Simulation summary

We ran LAK on r2SCAN geometries on an O atom (bonded to 1 In and 2 Ga; 3.73 Å from the defect) at interstitial H (charge -1; as a hydroxyl; nearest metals Zn at 2.5 Å, In at 2.6 Å, Zn at 2.6 Å, In at 3.0 Å and Zn at 3.0 Å) in low-density amorphous structure of InGaZnO4 at 4.75 grams per cubic centimetre (remark: such values missed their lab check; a learned potential made the glass; it may ionize in a larger cell; metals trap two of the electrons, and in HSE06 such forms are almost never as stable as charge +1) and found that its ¹⁷O NMR quadrupolar coupling parameter C_Q is 5.53 MHz.
When an isolated neutral Sc–Ag atom pair (lowest electronic state found, relative to the separate atoms) is calculated with scalar-relativistic MP2 (remark: not checked against measurements), the V(r = 1.3 Å) is 33.64 eV, the V(r = 1.4 Å) is 22.01 eV, the V(r = 1.5 Å) is 13.98 eV, the V(r = 1.6 Å) is 9.038 eV, the V(r = 1.8 Å) is 3.287 eV and the V(r = 2 Å) is 0.549 eV.
When germanium-doped tetragonal-phase ZrO2 (P42/nmc), doping level 6.25% of cation sites (clamped to the polar phase's (111) plane at +3% biaxial strain, in its own lowest orientation, one quasi-random Zr30Ge2O64 cell) is calculated with DFT-r2SCAN (remark: not checked against measurements; the tetragonal cell is distorted, and is tetragonal only on average), the calculated band gap Eg (counting any defect levels) is 4.59 eV.
When substitutional O in Ge (at the measured lattice, charge 0, C2v symmetry, local vibrational mode: the highest of 2, an asymmetric Ge-O-Ge stretch) is calculated with DFT-r2SCAN (remark: a nearby empty level may soften the modes too much), the harmonic ¹⁶O → ¹⁸O isotope shift for the defect O atom is -32.4 cm⁻¹.
We ran rev-vdW-DF2 on CH3N(CH3)CH2CN(CH3)CH3 adsorbed on the Ni (111) facet (remark: this method missed its lab check) and found that its formation energy taking CH4(g), NH3(g) and H2(g) as reference states is 4.78 eV.
When an O atom (bonded to 3 In; 2.88 Å from the defect) at interstitial H (charge -1; as a hydroxyl; nearest metals Zn at 2.5 Å, In at 2.8 Å, In at 2.8 Å, Ga at 3.0 Å and Ga at 3.1 Å) in amorphous In-Ga-Zn oxide (In:Ga:Zn = 4:1:1) is calculated with HSE06 on r2SCAN geometries (remark: such values missed their lab check; a learned potential made the glass; it may ionize in a larger cell; metals trap two of the electrons, and in HSE06 such forms are almost never as stable as charge +1), the ¹⁷O NMR quadrupolar coupling parameter C_Q is 5.74 MHz.
When the gas-phase reaction CH3CH2SH + cyclo[NHSiH2NHSiH2] → CH3CH2SSiH2NHSiH2NH2 (second reactant: a molecular model of a silazane ring of two Si; surface modeled: silicon nitride) is calculated with ωB97M-V//ωB97X-D3(BJ) (remark: not checked against measurements; a structure keeps a stray imaginary mode), the activation enthalpy at 298 K relative to the separated reactants on the singlet surface is 93.1 kJ mol⁻¹.
We ran LC-ωPBE-D3(BJ)/SMD//B3LYP-D4 on the aqueous cleavage of the Si-Ge bond of Si(GeH3)(OH)2-GeH3 (a cluster model of SiGe) by HF with HCl (3 further explicit waters, etchant at 1 mol/L, its parts already together, associative path) (remark: this method missed its lab check) and found that its ΔGRC relative to isolated reactants (T = 25 °C) is 19.6 kJ mol⁻¹, its ΔG‡(TS1) vs. separated reactants (Si–F formation + H transfer, 25 °C) is 74.0 kJ mol⁻¹, its Gibbs energy change from the separated reactants to the first intermediate (adduct) at 25 °C is 69.2 kJ mol⁻¹, its ΔG_TS2 relative to the free reactants (Si-Ge breaking, T = 25 °C) is 93.9 kJ mol⁻¹, its Gibbs free energy of the second intermediate (bond cleaved, new group on the central atom) relative to the separated reactants at 25 °C is 80.9 kJ mol⁻¹ and its free energy of the product complex with respect to the isolated reactants at 25 °C is -87.5 kJ mol⁻¹.
When Sn substituting for Ti at the 180° domain wall on (100) in tetragonal PbTiO3 (with a and b clamped to SrTiO3, charge 0, defect at (0.5, 0.5, 0.5) of the non-polar parent's cell, one defect per 65 Å² of wall) is calculated with r2SCAN on r2SCAN+rVV10 geometries (remark: not checked against measurements), the defect–domain-wall binding energy (positive = attractive) is 0.118 eV and the abs(E_domain 1 − E_domain 2) of the defect is 0.001 eV.
When a free-standing (112) slab, 1.74 nm thick, of TaP (space group I4_1md) (16 atomic layers, unlike faces with the top one Ta-terminated) is calculated with RPBE on rescaled r2SCAN geometries (remark: functionals differ widely on its moments), the density of states at the Fermi level is 0.388 states/(eV atom).
We ran r2SCAN+rVV10 on the reaction Ru* + 2 HCl(g) + PMe3(g) → RuCl2(PMe3)(g) + H2(g) at the added Ru atom (originally bonded to 3 Ru) on adatom-bearing Ru(0001) (1.57 nm² cell) (remark: not checked against measurements; another spin state is close in energy) and found that its ΔE_overall per atom removed is -0.91 eV.
We ran DFT-r2SCAN on the Si adatom on Ru/Si-terminated Pnma Ru2Si(010) (ideal cut) (remark: not checked against measurements; this ideal face wouldn't be stable in equilibrium) and found that its Vineyard attempt frequency across [100] is 11 THz and its imaginary frequency at the top of the migration barrier across [100], given as a positive number is 0.9 THz.
When HF adsorbed on amorphous SiO2 with 4.1 OH per nm² (coverage 0.69 per nm², intact) is calculated with HSE06-D3//r2SCAN+rVV10 (remark: the same calculation in r2SCAN+rVV10 missed its lab check; one small patch, and a learned potential made the glass; the surface is metastable, as it has a lower form), the adsorption energy, negative when adsorption is favourable is -0.68 eV.
We ran ωB97M-V//ωB97X-D3(BJ) on gaseous Ir(MeCp)(chd) (name: (1,3-cyclohexadiene)(methylcyclopentadienyl)iridium) (remark: the ion is at best metastable) and found that its Ir 5d weight in the excess-electron MO of the rearranged anion is 52 %, its C 2p weight in the excess-electron MO of the rearranged anion is 34 %, its Ir 6s weight in the excess-electron MO of the rearranged anion is 6 % and its root-mean-square radius of the orbital occupied by the excess electron in the rearranged anion is 2.0 Å.
We ran rev-vdW-DF2 on SiCl3OC(CH3)(CHC(CH3)(O))_ad → acac_ad + SiCl3_ad on CoSi2(111) (Si termination) (acac: acetylacetonate) (remark: this method missed its lab check; DFT didn't follow the whole path) and found that its ETS relative to the gas-phase reactant is 0.17 eV.
We ran scalar-relativistic r2SCAN on an isolated pair of neutral Ni and Ag atoms (lowest electronic state found, the interaction energy over the bare nuclei's repulsion) (remark: not checked against measurements) and found that its Coulomb screening factor for atoms 0.3 Å apart is 0.132, its Coulomb screening factor for atoms 0.35 Å apart is 0.103, its Coulomb screening factor for atoms 0.4 Å apart is 0.0819, its Coulomb screening factor for atoms 0.45 Å apart is 0.0663, its Coulomb screening factor for atoms 0.5 Å apart is 0.0537 and its Coulomb screening factor for atoms 0.6 Å apart is 0.0336.
When a Sn atom (in F3Sn; bonded to 3 F, and to 2 O of the surface) of reacted SnF4 (split into F3HOSn (with OH from the slab, on O) and F (on Al)) on hydroxylated (0001) surface of α-Al2O3 with a bridging OH density of 15.3 nm⁻² (coverage 0.73 per nm²) is calculated with r2SCAN ΔSCF on r2SCAN+rVV10 geometries (remark: not checked against measurements; other products may be lower; less sure, as electrons probably drifted into a level that the hole pulls down), the Sn 3d5/2 chemical shift referenced to the tin atom bonded to 4 F in the free SnF4 molecule is -3.98 eV and the final-state relaxation contribution to the Sn 3d5/2 chemical shift from tin bonded to 4 fluorine atoms in the free SnF4 molecule is -1.59 eV.
We ran ωB97M-V//PBE0-D3(BJ) on the gas-phase reaction BiH2(NMe2) → BiH + HNMe2 (remark: not checked against measurements; spin-orbit coupling is treated only roughly) and found that its enthalpy of reaction at 298 K is -23.1 kJ mol⁻¹, its Gibbs free energy of reaction at 298 K and 1 bar is -63 kJ mol⁻¹, its Gibbs free energy of reaction at 500 K and 1 bar is -89 kJ mol⁻¹ and its Gibbs free energy of reaction at 700 K and 1 bar is -114 kJ mol⁻¹.
We ran ωB97M-V//ωB97X-D3(BJ) on gaseous WF(NH2) (name: amidofluorotungsten) (remark: a ground state's spin is unsure) and found that its W 6s character of the orbital vacated on vertical ionization is 62 %, its W 5d character of the orbital vacated on vertical ionization is 34 % and its √⟨r²⟩ of the orbital emptied upon vertical ionization is 1.7 Å.
When antipolar o-ZrO2 (Pbca) with 12.5% Lu cation substitution compensated by 3.12% vacancies on the O sublattice (stress-free, one quasi-random Zr28Lu4O62 cell) is calculated with r2SCAN+rVV10 (remark: not checked against measurements), the min(apc, bpc, cpc) is 5.079 Å, the intermediate edge length of the pseudocubic cell is 5.123 Å and the longest cell edge in the pseudocubic setting is 5.250 Å.
When the reaction Hf(hfac)* + Hhfac(g) → Hf(hfac)2* + H* (on O) at a top Hf atom (originally bonded to 5 O) on bare a-HfO2 slab (1.19 nm² cell) is calculated with RPBE//r2SCAN+rVV10 (remark: not checked against measurements; a state may be metastable; crowded by its periodic images; one patch of a glass that a learned potential made), the reaction energy of ligand uptake is 0.91 eV.
When a T-phase (P42/nmc) ZrO2 (001) film with 4 layers of metal ions and vacuum on both sides (indexed on a 3.6 × 3.6 × 5.2 Å cell, with 2 × (O replaced by 2 F) on each face per 26 Å² cell) is calculated with r2SCAN+rVV10 (remark: not checked against measurements; the film left that phase as it relaxed, and what it became depends on the search), the mean bond length of surface fluorine with 2 cation neighbours is 2.11 Å, the average Bader charge of 2-fold coordinated surface F is -0.74 e, the mean bond length of surface oxygen with 3 cation neighbours is 2.10 Å and the average Bader charge of 3-fold coordinated surface O is -1.32 e.
When substitutional Nb on the W site in amorphous WN (mean over sites) is calculated with DFT-r2SCAN (remark: not checked against measurements; a learned potential made the glass; sites were chosen for an easy hop of the host's atom), the solute–vacancy binding energy for an adjacent W vacancy (positive = attraction) is -0.11 eV, the Em (hop into adjacent W vacancy) is 0.86 eV and the excess activation energy of vacancy-mediated hopping over W's own (hop barrier difference less vacancy binding) is -0.24 eV.
We ran RPBE on the Σ5 (001) twist grain boundary in bcc Fe (remark: not checked against measurements; the cut leaves faces that lie above the crystal's plain ones) and found that its work of separation (W_sep) is 3.14 J m-2.